According to r²SCAN ΔSCF, a vacancy–beryllium defect pair (Vac_N–Be_B) in hexagonal boron nitride (at the measured lattice, charge 0, atom: Be with 2 N at 1.56 Å, part of the defect) (remark: such values missed their lab check, which had only other elements) has a Be 1s binding energy minus that of beryllium substituting for boron in charge state -1 of 2.80 eV.